We ran r²SCAN+U+rVV10 on K2Mn3Cl8 (space group R-3m) and found that its site-resolved magnetic moment (Mn) is 4.50 μB. When ReGd4Br4 (space group P4/ncc) is calculated with r²SCAN+rVV10, the site-resolved magnetic moment (Gd) is 7.13 μB and the site-resolved magnetic moment (Re) is -0.64 μB. We ran r2SCAN meta-GGA on Fe9Nb2Sc (space group R-3m) and found that its site-resolved magnetic moment (Sc) is -0.44 μB and its site-resolved magnetic moment (Nb) is -0.81 μB. We ran r²SCAN+rVV10 on UPdBa2S5 (space group Cmc21) and found that its site-resolved magnetic moment (Pd) is -0.12 μB and its site-resolved magnetic moment (U) is 1.52 μB. We ran r²SCAN+U on Ba2NpF8 (space group C2/m) and found that its site-resolved magnetic moment (Np) is 2.58 μB. When Cr4GaLiSe8 (space group F-43m) is calculated with r2SCAN meta-GGA, the site-resolved magnetic moment (Ga) is 0.03 μB and the site-resolved magnetic moment (Cr) is 2.91 μB. When SnEuBr4 (space group R-3m) is calculated with r²SCAN+rVV10, the site-resolved magnetic moment (Eu) is 6.88 μB. When Ce4CmO9 (space group Imm2) is calculated with r²SCAN+U, the μCm is 6.27 μB. When Lu3GdS6 (space group P21/m) is calculated with r2SCAN meta-GGA, the site-resolved magnetic moment (Gd) is 6.99 μB. We ran r2SCAN meta-GGA on Mg4ScY3 (space group P4/mmm) and found that its site-resolved magnetic moment (Sc) is -0.22 μB. When FeAg2O4 (space group Fddd) is calculated with r²SCAN+U, the site-resolved magnetic moment (Ag) is -0.15 μB, the site-resolved magnetic moment (Fe) is 3.61 μB and the site-resolved magnetic moment (O) is 0.04 μB. When V3TeI4Cl3 (space group Cm) is calculated with r²SCAN+U+rVV10, the site-resolved magnetic moment (Te) is -0.27 μB. We ran r²SCAN+U on PuK3F6 (space group P21/c) and found that its site-resolved magnetic moment (Pu) is 4.37 μB. When CsV(C2O4)2·6H2O (space group C2/m) is calculated with r²SCAN+U+rVV10, the site-resolved magnetic moment (V) is 1.52 μB. When IrCoO4 (space group Cmmm) is calculated with r²SCAN+U, the site-resolved magnetic moment (Co) is 2.47 μB and the site-resolved magnetic moment (Ir) is -0.35 μB. We ran r2SCAN meta-GGA on FePd6Pt5 (space group Immm) and found that its site-resolved magnetic moment (Fe) is 3.59 μB. When ZnZr4 (space group I4/m) is calculated with r2SCAN meta-GGA, the site-resolved magnetic moment (Zr) is 0.07 μB. We ran r²SCAN+rVV10 on PaNa2Cl6 (space group P42/mnm) and found that its site-resolved magnetic moment (Pa) is 0.93 μB. When MnCu2Na2Se4 (space group C2/m) is calculated with r2SCAN meta-GGA, the site-resolved magnetic moment (Cu) is -0.08 μB and the site-resolved magnetic moment (Mn) is 4.01 μB. We ran r2SCAN meta-GGA on EuOHAt (space group Pnma) and found that its site-resolved magnetic moment (Eu) is 6.74 μB. We ran r2SCAN meta-GGA on WNi2Rh2 (space group C2/m) and found that its site-resolved magnetic moment (W) is -0.03 μB, its site-resolved magnetic moment (Ni) is 0.43 μB and its site-resolved magnetic moment (Rh) is 0.20 μB. We ran r2SCAN meta-GGA on Ca5MgZn (space group P4/mmm) and found that its site-resolved magnetic moment (Mg) is 0.08 μB and its site-resolved magnetic moment (Zn) is 0.25 μB. We ran r2SCAN meta-GGA on Li4EuN2 (space group I41/amd) and found that its site-resolved magnetic moment (Eu) is 6.58 μB and its site-resolved magnetic moment (N) is -0.07 μB. When MoCdNa2F8 (space group C2/m) is calculated with r²SCAN+U, the site-resolved magnetic moment (Mo) is 1.10 μB.